DFT results

[r2SCAN+rVV10] Mn2Au3Sb3 [P63cm]: volume = 22.7 Å³/atom